Calculated properties

Crystal, Space group, Method, Result
NpRh₃, No. 221, LDA, TDDFT absorption depth at 30.4 nm 11.0 nm; TDDFT absorption depth at 58.4 nm 6.0 nm; TDDFT reflectance at 30.4 nm 2.42 %; TDDFT reflectance at 58.4 nm 15.2 %
LiAlS₂, No. 122, LDA, TDDFT absorption depth at 30.4 nm 421.0 nm; TDDFT absorption depth at 58.4 nm 26.6 nm; TDDFT reflectance at 30.4 nm 0.15 %; TDDFT reflectance at 58.4 nm 5.8 %; ratio of the absorption depth at 30.4 nm to that at 58.4 nm 15.8